First-principles data

| formula | symmetry | theory | remark | result |
|---|---|---|---|---|
| monoclinic O8Se2Sm3Ti3 | No. 11 | HSE | 4f levels left out | computed Eg^dir 1.65 eV |
| orthorhombic Ca2Ge3Ir | No. 69 | r²SCAN | - | average net Bader charge per Ca atom 1.44 e; average net Bader charge per Ir atom -1.41 e; average net Bader charge per Ge atom -0.49 e |
| tetragonal CaNb2O8Pa | No. 82 | r²SCAN | - | electron band mass 8.00 m_e |
| orthorhombic CrMnSc | No. 38 | r²SCAN | - | magnetization M 0.00 μB per atom |
| Mg8Ni2Ir | C2/m | r²SCAN | - | interband contribution to ε2 at 0.5 eV 89; interband contribution to ε2 at 0.75 eV 60; interband contribution to ε2 at 1 eV 33; interband contribution to ε2 at 1.25 eV 22; interband contribution to ε2 at 1.5 eV 22; interband contribution to ε2 at 2 eV 17 |
| tetragonal BGaNi5 | No. 123 | r²SCAN | - | per-atom electron population of the occupied B(2p) states 2.9; centre of gravity of the occupied B 2p states with respect to the Fermi energy -4.25 eV |
| monoclinic O3SeTl2 | No. 12 | r²SCAN+rVV10 shifted to the HSE06 gap | - | refractive index at 589 nm at 31° to the c axis 2.23; principal refractive index at 589 nm (48° from a) 2.27; refractive index n along [010] at λ = 589 nm 2.35 |
| tetragonal Ga8Pd4Y | No. 139 | r²SCAN | - | mean atomic volume 16.2 Å3/atom |
| hexagonal Mo5Si3 | - | r²SCAN | - | plasma frequency 3.25 eV; Fermi velocity vF (rms) 2.72 ×10⁵ m/s; ρ·λ 13.4 ×10⁻¹⁶ Ω m²; plasma frequency along the direction where it is lowest 2.85 eV; maximum Drude plasma frequency 3.94 eV; ρ0λ along the best axis 9.91 ×10⁻¹⁶ Ω m² |
| monoclinic CaF5W | No. 14 | r²SCAN+U | - | density-of-states mass of conduction electrons 0.41 m_e; conduction-band effective DOS at 300 K 6.6e+18 cm^-3; E(next same-spin CB) − E(lowest CB) 0.50 eV; opposite-spin CB edge relative to the overall CB minimum 0.29 eV; m*_DOS,h 18 m_e; VB effective density of states at 300 K 2e+21 cm^-3 |
| Mg3Au2In | Pmc21 | r²SCAN | - | interband contribution to ε2 at 3 eV 8.4; interband contribution to ε2 at 5 eV 2.5 |
| monoclinic Cd5Cl12Mg | No. 12 | r²SCAN with spin–orbit coupling | - | hole-band spin splitting 0.00 meV; VB spin-splitting coefficient α 0.00 eV Å; spin-orbit-induced spin splitting in the conduction band 0.00 meV; spin-splitting parameter α of the conduction band 0.00 eV Å |
| Lu2CI2 | R-3m | r²SCAN+rVV10 | - | in-plane (ab) hole effective mass 0.41 m_e; hole effective mass along c 3.5 m_e |
| rhombohedral IrO8P2Rb | No. 148 | HSE | - | computed Eg 1.06 eV |
| tetragonal CaCl4RbTl | No. 107 | r²SCAN+rVV10 | - | splitting of the top two valence bands 0.15 eV |
| monoclinic CuGaTe3Ti | No. 11 | r²SCAN+rVV10 | - | interband contribution to ε2 at 3 eV 14; interband contribution to ε2 at 5 eV 9.4 |
| monoclinic Ag4Pd2Sr3 | No. 12 | r²SCAN | - | plasma frequency 4.57 eV; Fermi velocity vF (rms) 8.03 ×10⁵ m/s; ρ·λ 19.6 ×10⁻¹⁶ Ω m²; plasma frequency along the direction where it is lowest 3.71 eV; maximum Drude plasma frequency 5.01 eV; ρ0λ along the best axis 16.2 ×10⁻¹⁶ Ω m² |
| tetragonal Hf2MgNb | No. 123 | r²SCAN | - | ΔHf 0.09 eV/atom |
| monoclinic BaO4 | No. 15 | r²SCAN | - | bulk resistivity times mean free path along the axis where the product is largest 92.1 ×10⁻¹⁶ Ω m²; transport spin polarisation -100 % |
| monoclinic AlLa2Ni6Si | No. 12 | r²SCAN | - | width of the energy range where the principal components of Re ε differ in sign 0.00 eV; average interband ε₂ between 800 and 2500 nm 44 |
| V4Cr3Co | Pmmm | r²SCAN | - | G 85.7 GPa; elastic modulus 212 GPa; ν 0.24; D_calc 6.98 g/cm³; bulk modulus of elasticity 135 GPa; universal anisotropic index 0.51 |
| Ca2Ag3Ga2 | C2/m | r²SCAN | - | width of the energy range where the principal components of Re ε differ in sign 0.00 eV; average interband ε₂ between 800 and 2500 nm 47 |
| trigonal La3Ni2P4Ru2 | No. 164 | r²SCAN | - | absorption cross section per particle volume (C_abs/V) for a small sphere immersed in water, 400 to 700 nm 17 μm²/μm³; absorption cross section per particle volume (C_abs/V) for a small sphere immersed in water, 700 to 1350 nm 8.1 μm²/μm³ |
| triclinic Br2PtS6 | No. 2 | r²SCAN+rVV10 | - | hole effective mass along a direction 18° from [1−11] 0.78 m_e; hole effective mass along a direction 17° from [11−1] 1.4 m_e; hole effective mass along a direction 14° from [011] 2.0 m_e |
| orthorhombic N2O3Zr3 | No. 36 | r²SCAN | - | G 71.7 GPa; elastic modulus 190 GPa; ν 0.33; D_calc 5.05 g/cm³; bulk modulus of elasticity 183 GPa; universal anisotropic index 0.93 |
| NpAl2 | Fd-3m | r²SCAN | - | density of electronic states at εF 0.56 per eV per atom |
| cubic CoNi5S8 | No. 216 | r²SCAN | - | bulk modulus K 92 GPa |
| orthorhombic GaIn3IrSr | No. 51 | r²SCAN | - | strontium 4d density of states at the Fermi energy per eV per strontium atom 0.24; iridium 5d density of states at the Fermi energy per eV per iridium atom 0.29; indium 5s density of states at the Fermi energy per eV per indium atom 0.022; indium 5p density of states at the Fermi energy per eV per indium atom 0.27; gallium 4s density of states at the Fermi energy per eV per gallium atom 0.063; gallium 4p density of states at the Fermi energy per eV per gallium atom 0.17 |
| monoclinic Cu2Ni6Pt | No. 12 | r²SCAN | - | per-atom electron population of the occupied Ni(3d) states 8.8; centre of gravity of the occupied Ni 3d states with respect to the Fermi energy -2.08 eV; per-atom electron population of the occupied Pt(5d) states 9.1; centre of gravity of the occupied Pt 5d states with respect to the Fermi energy -3.92 eV; per-atom electron population of the occupied Cu(3d) states 9.7; centre of gravity of the occupied Cu 3d states with respect to the Fermi energy -2.99 eV |
| monoclinic Mo2O11P2 | No. 11 | r²SCAN with spin–orbit coupling | - | electronic band gap at the r2SCAN+SOC level 2.08 eV |
| C6H4KN3O3S | P212121 | r²SCAN+rVV10 | - | electron band mass 3.80 m_e |
| hexagonal KTl | No. 194 | r²SCAN | - | interband contribution to ε2 at 3 eV 5.8; interband contribution to ε2 at 5 eV 1.7 |